DFT results

## ReRh2Pt2 (space group I4/mmm)
r2SCAN meta-GGA results
450 nm reflectance: 70 %
550 nm reflectance: 75 %
633 nm reflectance: 74 %
650 nm reflectance: 74 %